Computed values

GGA-PBE gives In substituting for Pb (site 3 of 3) in Pb5SnSe6 in P2/m (1 in 10) a lattice constant a of 7.552 Å, a lattice constant b of 4.355 Å, a lattice constant c of 10.70 Å, a mean distance from the doped site to its 6 nearest neighbours of 3.032 Å and a change in volume per atom of -1.242 %.
r²SCAN gives Cd3SSe2 in R3 a lattice constant a of 7.418 Å, a lattice constant c of 20.95 Å, a density of 5.263 g/cm³, a mean distance to the nearest neighbour of 2.593 Å and a mean distance from Cd to its 4 nearest neighbours of 2.622 Å.
GGA-PBEsol gives MgCoNi2C (magnesium cobalt nickel carbide) in #123 a lattice constant a of 3.791 Å, a lattice constant c of 3.682 Å, a density of 6.671 g/cm³, a mean distance to the nearest neighbour of 2.023 Å and a mean distance from Co to its 2 nearest neighbours of 1.841 Å.
GGA-PBE predicts that 15R-silicon carbide has a lattice constant a of 6.190 Å and a lattice constant c of 37.97 Å. Measurements on it find a = 3.08, c = 37.801 Å (15R).